First-principles data

1. orthorhombic LuSCl in Pmmn: r²SCAN+rVV10 E_form -2.5 eV/atom
2. trigonal RbFe(SeO4)2 in P-3: r²SCAN+U E_form -1.2 eV/atom